First-principles data

r²SCAN+rVV10 run on CrN5Nb4 [I4/m], (1 0 0) face, 10.3 Å slab finished: spin polarization near E_F = 13.93 %, maximum local spin moment = 2.975 Bohr magnetons
HSE run on FePt2Zn [P4/mmm], (1 1 0) face, 7.8 Å slab (remark: doubtful) finished: spin polarization near E_F = -43.77 %
r²SCAN run on Cu4Ni4Pd [I4/mmm], (0 0 1) face, 7.1 Å slab (remark: doubtful) finished: spin polarization near E_F = -62.41 %
GGA-PBEsol run on Rh3NiGa2 [P-3m1], (11-20) surface, 6.3 Å film finished: spin polarization near E_F = -19.79 %, maximum local spin moment = 0.679 Bohr magnetons
GGA-PBEsol run on EuI4La [C2/c], Cl(I) defect (site 2 of 2), 1 of 16 replaced finished: spin polarization near E_F = 15.77 %, total magnetization of the cell = 28.25 Bohr magnetons, maximum local spin moment = 6.950 Bohr magnetons
GGA-PBEsol run on SrMoF6 [I4/m] finished: spin polarization near E_F = 100 %, maximum local spin moment = 1.649 Bohr magnetons
HSE run on CoLaNi [P-6m2], neutral Co(i) defect, 24 atoms/cell finished: spin polarization near E_F = -13.32 %, total magnetization of the cell = 15.87 Bohr magnetons, maximum local spin moment = 1.932 Bohr magnetons
r²SCAN+rVV10 run on N4TiVZr2 [R3m], Cr(V) defect, 1 of 4 replaced finished: spin polarization near E_F = 16.80 %, total magnetization of the cell = 7.137 Bohr magnetons, maximum local spin moment = 2.456 Bohr magnetons
HSEsol run on Al2Ni5Pd6Pt3 [C2] finished: spin polarization near E_F = -18.27 %, maximum local spin moment = 1.002 Bohr magnetons
GGA-PBEsol run on fcc iridium [Fm-3m], Co(Ir) defect, 12.5% Co doping finished: spin polarization near E_F = 8.77 %
HSE run on EuHg [Pm-3m], (1 1 0) face, 13.4 Å slab finished: spin polarization near E_F = -3.89 %, maximum local spin moment = 7.052 Bohr magnetons
GGA-PBEsol run on MoTe8V2W [Pmm2], As(Te) defect (next to 2 Mo and 1 V), 1 of 16 replaced (remark: doubtful: the average over energy may be far from the value at the Fermi level itself, and can even change the other way) finished: spin polarization near E_F = -14.80 %
GGA-PBEsol run on BiCeOS2 [P4/nmm], (1 0 0) face, 4.0 Å slab finished: spin polarization near E_F = 87.37 %, maximum local spin moment = 0.647 Bohr magnetons
r²SCAN+rVV10 run on Fe2Ga2S5 [P63/mmc], sheet, 1 layer (remark: not the ground state) finished: spin polarization near E_F = -99.96 %, maximum local spin moment = 3.576 Bohr magnetons
r²SCAN run on Mo3VS3Se5 [P3m1], Sb substituting for Se (site 4 of 5), 1 in 15 (remark: doubtful: the cells may be in different spin or electronic states, so their differences needn't come from the stated change) finished: spin polarization near E_F = -18.87 %, total magnetization of the cell = 3.768 Bohr magnetons
GGA-PBEsol run on Cs2NaTiF6 [Fm-3m], neutral Ti interstitial, 30-atom cell finished: spin polarization near E_F = 63.64 %, maximum local spin moment = 0.786 Bohr magnetons
HSE run on BFe2SiY [I4mm], (1 0 0) face, 3.7 Å slab (remark: doubtful) finished: spin polarization near E_F = -20.11 %
r²SCAN run on inverse Heusler CoGeMn2, (1 1 0) face, 6.0 Å slab (remark: doubtful: the run may have ended in a false, metastable or unconverged electronic or spin state) finished: spin polarization near E_F = -13.41 %
r²SCAN+rVV10 run on Ni6SnZn [P-6m2], neutral Zn(Ni) defect (site 2 of 2), 24 atoms/cell (remark: doubtful) finished: spin polarization near E_F = -23.50 %, total magnetization of the cell = 2.343 Bohr magnetons
r²SCAN run on CoFe4 [Fmmm], (0 1 0) face, 4.0 Å slab (remark: doubtful) finished: spin polarization near E_F = -72.48 %
r²SCAN run on CrIr [P4/mmm], (1 1 0) face, 9.3 Å slab (remark: doubtful: the run may have ended in a false, metastable or unconverged electronic or spin state) finished: spin polarization near E_F = 26.07 %, maximum local spin moment = 3.169 Bohr magnetons
r²SCAN+D3(BJ) run on VPt2S4Te2 [P-1], neutral Pt vacancy, 36-atom cell (remark: doubtful) finished: spin polarization near E_F = 13.66 %, total magnetization of the cell = 3.942 Bohr magnetons
HSE run on Heusler Pd2SnTb, (1 1 0) face, 9.5 Å slab finished: spin polarization near E_F = 11.45 %, maximum local spin moment = 6.092 Bohr magnetons
r²SCAN run on Ti2Sn [P63/mmc], Er substituting for Sn, 16.7% Er finished: spin polarization near E_F = -4.01 %, total magnetization of the cell = 1.277 Bohr magnetons, maximum local spin moment = 2.992 Bohr magnetons
HSE run on CrO2Sn [R-3m], F(O) defect, 1 of 14 replaced finished: spin polarization near E_F = 2.21 %, total magnetization of the cell = 20.77 Bohr magnetons, maximum local spin moment = 2.668 Bohr magnetons
r²SCAN run on BaFe2Si2 [I4/mmm], (1 0 1) face, 3.8 Å slab (remark: doubtful) finished: spin polarization near E_F = 39.57 %
GGA-PBEsol run on MnO8RuSr4 [Cmmm], N(O) defect (next to 1 Mn), 1 of 16 replaced (remark: not the ground state; doubtful) finished: spin polarization near E_F = -10.52 %
HISS run on gadolinium tritelluride (GdTe3), Se(Te) defect (6-fold site) in a sheet, 1 of 24 replaced (remark: doubtful) finished: spin polarization near E_F = 2.64 %
r²SCAN run on Mn3Mo2V [P4/mmm] (remark: doubtful) finished: spin polarization near E_F = 34.73 %, maximum local spin moment = 2.809 Bohr magnetons
GGA-PBEsol run on FeSb2 [Pnnm], (010) surface, 16.1 Å film (remark: doubtful) finished: spin polarization near E_F = -18.57 %
r²SCAN+D3(BJ)-ATM run on Cs2I6NaV [P-3m1], neutral Ar(i) defect, 30 atoms/cell finished: spin polarization near E_F = 81.82 %, total magnetization of the cell = 6 Bohr magnetons, maximum local spin moment = 2.033 Bohr magnetons
GGA-PBEsol run on CuSiSm [P6_3/mmc], As(Si) defect, 1 of 8 replaced (remark: doubtful) finished: spin polarization near E_F = 82.86 %, total magnetization of the cell = 43.89 Bohr magnetons